DFT results

CuVO₂(OH)₂ (C2/c) by r2SCAN+rVV10 -> density 4.11 g/cm^3, cohesive energy of the solid 4.67 eV per atom, density of states at the Fermi level 0.095 per eV per atom
KSn₆Ge₂₄MoTe₃₂ (R3m) by r2SCAN+rVV10 -> density 6.06 g/cm^3, signed distance to the hull of all other phases (positive above) 72 meV per atom, cohesive energy of the solid 3.29 eV per atom
Sc2Zr10Ga4C7I (R-3m) by r2SCAN -> density 6.20 g/cm^3, signed distance to the hull of all other phases (positive above) 62 meV per atom, cohesive energy of the solid 6.32 eV per atom, density of states at the Fermi level 0.28 per eV per atom
aluminum molybdenum rhenium nitride (Al₈Mo₁₁ReN₂₄) (C2) by r2SCAN -> density 7.01 g/cm^3, signed distance to the hull of all other phases (positive above) 29 meV per atom, cohesive energy of the solid 5.76 eV per atom, density of states at the Fermi level 0.10 per eV per atom
silver aluminum fluoride (AgAl₂F₇) (P1̄) by r2SCAN -> density 3.91 g/cm^3, signed distance to the hull of all other phases (positive above) 51 meV per atom, cohesive energy of the solid 4.91 eV per atom
lanthanum terbium gold arsenide (La₂TbAu₂As₄) (Cm) by r2SCAN -> density 8.36 g/cm^3, signed distance to the hull of all other phases (positive above) 54 meV per atom, density of states at the Fermi level 0.27 per eV per atom
Mg4Ta6Mo6InGeC9 (P1) by r2SCAN -> density 9.15 g/cm^3, cohesive energy of the solid 6.42 eV per atom, density of states at the Fermi level 0.37 per eV per atom
GeS (P3m1) by r2SCAN+rVV10 -> density 3.85 g/cm^3, signed distance to the hull of all other phases (positive above) 87 meV per atom, cohesive energy of the solid 3.78 eV per atom; vs experiment: GeS (Pnma): cohesive energy = 715 kJ/mol (heats of formation); GeS (amorphous): density = 3.31 g/cm³ (red-brown form, specific gravity)